Within DD-PBE0 on HSE06 geometries, Cu_Sn in rutile SnO2 (charge 0, spin 3/2, about C2v symmetry, nucleus: Sn with 6 O at 2.05 to 2.08 Å, 3.58 Å from the atom with the most spin, mean of 2 alike) (remark: the ground state is unsure; the isotropic part lacks core polarization) is found to have an isotropic ¹¹⁹Sn hyperfine coupling a of 14.0 MHz and an axial ¹¹⁹Sn hyperfine coupling b (A∥ = a + 2b) of -1.91 MHz.